Computed values

Formula  Space group  Case  Functional  CBM effective mass [m0]
monoclinic Li$_2$CO$_3$  -  -0.75% biaxial strain in the (100) plane  PBE+D4  2.08
Ba3ZrSn2O9  Pmmm  on the lattice of Pb3ZrSn2O9  r2SCAN  0.29
BaPbSn2O6  P4/mmm  -  r2SCAN  0.25
ordered In$_{0.375}$Ga$_{0.625}$P  P3m1  -  PBE  0.13
HfSnTe4  I-4  +2.4% biaxial strain in the (001) plane, other dimensions held  optB88-vdW  0.62
K$_3$TaO$_8$  I$\bar{4}$2m  +1.6% biaxial strain in the (001) plane, other dimensions held  SCAN  1.48
GeHfO$_4$  Cmmm  -  rSCAN  0.34
Cs2CuScI6  Fm-3m  -  PBE  0.50